formula  system  functional  remark  diffusion barrier of the Cl_CuV_Cu pair along [-101] [eV]  diffusion barrier of the Cl_CuV_Cu pair along [1-21] [eV]
Cl diffusion along the coincidence interface of Cu(111) with C-terminated 3C-SiC(-1-1-1)  13:9 heterointerface supercell, azimuthal angle 13.9°, misfit strain of -1.4% and -1.4% accommodated in SiC  PBEsol  the same calculation in r2SCAN missed its lab check; an idealized interface  1.80  1.80